Relaxed structures from a DFT study of Zn(C2H5)2 adsorbed on Rh(111) precovered with 1.9 acac per nm²

They can include metastable forms and reference structures, such as a clean host or a free molecule. Learned potentials proposed many of the starting structures, and made any amorphous part.

A slab (C19H31O6Rh100Zn), relaxed in rev-vdW-DF2 with the first 50 atoms held:
157
Lattice="13.4753 0 0 -6.7377 11.67 0 0 0 30" pbc="T T F"
Rh 0 1.556 6
Rh 2.695 1.556 6
Rh 5.39 1.556 6
Rh 8.085 1.556 6
Rh 10.78 1.556 6
Rh -1.347 3.89 6
Rh 1.348 3.89 6
Rh 4.043 3.89 6
Rh 6.738 3.89 6
Rh 9.433 3.89 6
Rh -2.695 6.224 6
Rh 0 6.224 6
Rh 2.695 6.224 6
Rh 5.39 6.224 6
Rh 8.085 6.224 6
Rh -4.043 8.558 6
Rh -1.347 8.558 6
Rh 1.348 8.558 6
Rh 4.043 8.558 6
Rh 6.738 8.558 6
Rh -5.39 10.892 6
Rh -2.695 10.892 6
Rh 0 10.892 6
Rh 2.695 10.892 6
Rh 5.39 10.892 6
Rh 1.348 0.778 8.2
Rh 4.043 0.778 8.2
Rh 6.738 0.778 8.2
Rh 9.433 0.778 8.2
Rh 12.128 0.778 8.2
Rh 0 3.112 8.2
Rh 2.695 3.112 8.2
Rh 5.39 3.112 8.2
Rh 8.085 3.112 8.2
Rh 10.78 3.112 8.2
Rh -1.347 5.446 8.2
Rh 1.348 5.446 8.2
Rh 4.043 5.446 8.2
Rh 6.738 5.446 8.2
Rh 9.433 5.446 8.2
Rh -2.695 7.78 8.2
Rh 0 7.78 8.2
Rh 2.695 7.78 8.2
Rh 5.39 7.78 8.2
Rh 8.085 7.78 8.2
Rh -4.043 10.114 8.2
Rh -1.347 10.114 8.2
Rh 1.348 10.114 8.2
Rh 4.043 10.114 8.2
Rh 6.738 10.114 8.2
Rh 2.699 0.002 10.349
Rh 0.002 4.668 10.349
Rh 1.356 6.997 10.35
Rh 6.743 6.998 10.35
Rh -5.385 9.334 10.35
Rh 2.695 9.335 10.345
Rh 0.027 0.005 10.412
Rh 5.375 0.003 10.408
Rh 10.792 0.001 10.359
Rh 1.335 2.33 10.379
Rh 4.046 2.343 10.367
Rh 6.73 2.315 10.368
Rh 9.456 2.322 10.382
Rh 12.126 2.326 10.367
Rh -2.697 4.68 10.383
Rh 2.722 4.659 10.384
Rh 5.394 4.668 10.36
Rh 8.084 4.653 10.355
Rh -1.358 7.006 10.369
Rh 4.062 7.025 10.429
Rh 9.423 6.971 10.411
Rh -2.697 9.328 10.353
Rh -0.026 9.324 10.383
Rh 5.398 9.347 10.355
Rh 1.358 11.654 10.385
Rh 2.681 1.592 12.496
Rh 8.096 1.558 12.515
Rh -1.339 3.909 12.507
Rh 1.347 3.913 12.521
Rh 9.434 3.878 12.513
Rh 0.022 6.212 12.503
Rh 2.687 6.225 12.524
Rh -4.058 8.548 12.54
Rh 1.319 8.531 12.51
Rh 6.739 8.586 12.494
Rh -0.01 10.886 12.518
Rh 2.628 10.863 12.549
Rh -2.702 10.951 12.545
Rh 0.007 1.569 12.596
Rh 5.411 1.565 12.594
Rh 6.757 3.876 12.553
Rh -2.713 6.214 12.607
Rh 8.048 6.219 12.593
Rh 5.387 6.31 12.56
Rh 4.007 8.593 12.607
Rh -5.36 10.888 12.596
Rh 5.411 10.884 12.556
Rh 10.779 1.555 12.705
Rh 4.053 3.905 12.707
Rh -1.355 8.555 12.7
O 6.579 5.915 14.278
O 3.542 10.038 14.266
O -3.914 10.554 14.275
C 6.375 4.56 14.502
C -3.677 9.204 14.499
C 4.619 10.886 14.503
O -0.36 1.615 14.615
O 5.151 1.848 14.607
O -2.394 6.515 14.619
C -2.217 8.925 14.646
C 10.911 0.636 14.652
C 4.919 4.247 14.657
C 11.82 1.733 14.832
C 4.406 2.915 14.821
C -1.675 7.607 14.817
H 9.92 0.749 15.114
H 4.333 5.055 15.117
H -1.643 9.75 15.092
H 2.578 1.815 15.182
H -1.659 3.87 15.191
H 0.159 6.546 15.237
H 7.817 8.709 15.213
H 8.371 4.275 15.261
H 5.774 9.278 15.339
H 7.261 2.886 15.548
C 7.341 3.981 15.515
C -4.611 8.572 15.508
C 5.568 10.338 15.545
C 3.132 2.675 15.594
C 11.402 2.944 15.625
H 2.478 3.557 15.6
C -0.405 7.416 15.612
H 9.07 7.497 15.596
H 0.238 8.306 15.584
H 6.507 10.907 15.561
H 10.31 3.037 15.692
H 7.101 4.389 16.516
H -4.458 9.056 16.491
H 5.09 10.407 16.54
H 3.402 2.418 16.635
H 11.818 2.845 16.644
H -0.681 7.206 16.661
H -1.014 5.104 17.87
H 0.394 4.062 18.125
C -0.358 4.68 18.646
H 0.966 6.392 18.897
H -0.976 3.995 19.248
H -2.876 9.143 19.218
C 0.294 5.769 19.514
H -3.928 7.816 19.73
C -3.33 8.663 20.099
H 0.938 5.309 20.282
Zn -0.968 6.972 20.385
H -4.037 9.391 20.532
C -2.272 8.215 21.122
H -1.726 9.091 21.511
H -2.759 7.751 21.996
